Formula  Space group  Method  Result
D023 hafnium trialuminide  -  r2SCAN meta-GGA  σ_abs/V for a small spherical nanoparticle in water at λ = 400–700 nm 11 μm²/μm³; σ_abs/V for a small spherical nanoparticle in water at λ = 700–1350 nm 3.9 μm²/μm³
VOSe  P3m1  r2SCAN+rVV10  σ_abs/V for a small spherical nanoparticle in water at λ = 400–700 nm 16 μm²/μm³; σ_abs/V for a small spherical nanoparticle in water at λ = 700–1350 nm 6.2 μm²/μm³
RbTlCdSe₂  C2/m  HSE06 hybrid DFT  calculated Eg (direct) 2.35 eV; calculated E_gap with SO coupling 1.88 eV; calculated lowest direct bandgap including spin-orbit interaction 2.22 eV
K₂HfSe₃  Cmcm  r2SCAN+rVV10  hole effective mass along the c axis 0.35 m0; hole effective mass along [010] 0.72 m0; a-axis hole effective mass 13 m0
BaPd₂Bi₂  P2₁/m  r2SCAN+rVV10  σ_abs/V for a small spherical nanoparticle in water at λ = 400–700 nm 25 μm²/μm³; σ_abs/V for a small spherical nanoparticle in water at λ = 700–1350 nm 7.5 μm²/μm³
Sc₆GeP₂Te₃  C2/m  r2SCAN meta-GGA  resistivity × MFP, worst axis 49.8 ×10⁻¹⁶ Ω m²
Ca₄PtBi  C2/c  r2SCAN meta-GGA  imaginary part of the dielectric constant due to interband transitions at 0.5 eV 47; imaginary part of the dielectric constant due to interband transitions at 0.75 eV 29; imaginary part of the dielectric constant due to interband transitions at 1 eV 19; imaginary part of the dielectric constant due to interband transitions at 1.25 eV 14; imaginary part of the dielectric constant due to interband transitions at 1.5 eV 9.6; imaginary part of the dielectric constant due to interband transitions at 2 eV 7.2
Pb3O(BO3)F  Pbcm  r2SCAN+rVV10  mean net atomic charge of Pb from Bader analysis 1.38 e; mean net atomic charge of B from Bader analysis 2.40 e; mean net atomic charge of O from Bader analysis -1.42 e; mean net atomic charge of F from Bader analysis -0.83 e
Ca₂PdZn₃Ga₄  P-4m2  r2SCAN meta-GGA  volume per atom 18.8 A^3/atom
Ta₂Ni₃Ga  P6₃/mmc  r2SCAN meta-GGA  magnitude of CQ(Ni) 4.50 MHz; highest NQR transition frequency for Ni 2.40 MHz; EFG tensor eigenvalue Vzz for Ga -1.93 ×10²¹ V/m²; quadrupole asymmetry parameter for gallium 0.00; magnitude of CQ(Ga) 7.97 MHz; highest NQR transition frequency for Ga 3.99 MHz
CaTiGeO₅  C2/c  r2SCAN meta-GGA  elastic tensor component C11 180 GPa; elastic tensor component C12 75.2 GPa; elastic tensor component C13 61.7 GPa; elastic tensor component C22 279 GPa; elastic tensor component C23 85.1 GPa; elastic tensor component C33 245 GPa
CaNi₂Si₃  C2/m  r2SCAN meta-GGA  shortest Ni–Si bond length 2.25 angstrom; minimum Si–Si interatomic distance 2.36 angstrom; shortest Ca–Si bond length 2.92 angstrom; shortest Ca–Ni bond length 2.97 angstrom
Ba3SrPo4  Cmmm  HSE06 hybrid DFT  calculated Eg (direct) 2.07 eV; calculated E_gap with SO coupling 1.26 eV; calculated lowest direct bandgap including spin-orbit interaction 1.26 eV
NiGa₂MoO₆  C2/c  r2SCAN+U  magnitude of CQ(Ga) 17.9 MHz; highest NQR transition frequency for Ga 9.12 MHz; EFG tensor eigenvalue Vzz for Mo 14.5 ×10²¹ V/m²; quadrupole asymmetry parameter for molybdenum 0.47; magnitude of CQ(Mo) 7.71 MHz; highest NQR transition frequency for Mo 2.23 MHz
Cr₂CoB₂  P4/mbm  r2SCAN meta-GGA  plasma frequency ωp 2.85 eV; √⟨v_F²⟩ 2.44 ×10⁵ m/s; ρ0λ product 16.9 ×10⁻¹⁶ Ω m²; ωp,min 2.67 eV; ωp,max 3.18 eV; ρλ product along the best axis 13.6 ×10⁻¹⁶ Ω m²
Ag2HgGeTe3Se  Cm  r2SCAN+rVV10  calculated direct-gap volume deformation potential aV -3.18 eV; bulk modulus 38.1 GPa